When [Ce(C₂H₆O₇P₂)(H₂O)₇]²⁺ dissolved in water (tricapped trigonal prismatic, singlet, ligand bound by 2 phosphoryl O, protonated at alcohol O and phosphoryl O ×2; ligand, in any protonation state: 1-hydroxyethane-1,1-diphosphonate) is calculated with B3LYP-D4/C-PCM with 12 explicit outer waters, the mean cerium–phosphoryl oxygen bond length is 2.209 angstrom, the d_avg(Ce–OH₂) is 2.541 angstrom, the no. of H-bonds donated to outer H₂O is 13 and the H-bond count with outer waters (solute as acceptor) is 6.